First-principles data

bare TiN(100), Mo(C6H6)2 adsorbed on a full inhibitor layer of bis(dimethylamino)dimethylsilane (bound by SiMe2(NMe2)2 → SiC4H12N* + C2H6N*; 1.1 per nm²), 1.78 nm² cell / r²SCAN+rVV10 (remark: its electronic state is in doubt) / shortest adsorbate–surface H–Ti distance (H of the adsorbate, Ti of the surface) 3.09 Å / vertical position of the precursor's Mo atom relative to the topmost non-hydrogen atom of the unperturbed layer, positive above 2.8 Å / net Bader charge of the adsorbed molecule -0.01 e